First-principles data

With LDA, we obtain for C22H24S4 (P-1, No. 2) (remark: doubtful) an electron effective mass of 7.02 electron masses.